HSE06 ΔSCF on r2SCAN geometries predicts that a Zn atom (neighbours O at 1.88, 1.92, 1.96 and 2.37 Å; nearest metal Ga at 2.90 Å) in underdense amorphous InGaZnO4 of density 5.24 g/cm³ (pristine, quenched model 7) (remark: not checked against measurements; a learned potential made the glass) has a core-level Zn 2p binding-energy shift (relative to its element's mean in the defect-free film) of 0.68 eV.